- Cu2O [Cmcm], (110) surface, 13.1 Å film: PBEsol surface energy per unit area 0.4 J/m²
- orthorhombic FePbSn [Ima2, #46]: SevenNet-l3i5 (machine-learned potential) polycrystalline transverse sound velocity 1.330 km s⁻¹, Debye temperature (elastic) 162.6 K
- trigonal Ca₃Fe₂O₉Ru [P3̄m1, #164]: HSE06 net spin moment 0.8 Bohr magnetons per atom
- Ir2CoGe4, (110) film, about 10 Å thick (on the ordered crystal's own axes): SG4 vacuum work function 4.6 eV
- monoclinic Sb₃ScSe₄Te₂ [Cm, #8]: r²SCAN+D3(BJ) conduction-band effective mass 0.25 m₀
- orthorhombic Sc₇Si₂Te₂ [Imm2, #44], Si-site In (In_Si), 1 in 6: HSE06 D(E) averaged from about 0.4 eV below to about 0.4 eV above EF 0.610 states/eV per atom
- orthorhombic CrRh [Cmmm, #65], (100) facet, 11.4 Å film: r2SCAN vacuum work function 4.8 eV
- Pt₂Se₁₀Sn₂Ti, neutral Se monovacancy (V_Se) (next to 1 Sn and 2 Ti) in a sheet, 30-atom cell, from the pure elements: PBEsol E_f 1.4 eV